First-principles data

crystal  symmetry  system  functional  Al–O interatomic distance (6 closest O neighbours) [Å]  force constant k of the Al–O stretch (6 nearest O atoms) [eV/Å²]  Al–Ga interatomic distance (2 closest Ga neighbours) [Å]  force constant k of the Al–Ga stretch (2 nearest Ga atoms) [eV/Å²]
α-Ga2O3  R-3c  interstitial Al, charge +3  r²SCAN  1.89  4.9  2.40  10.0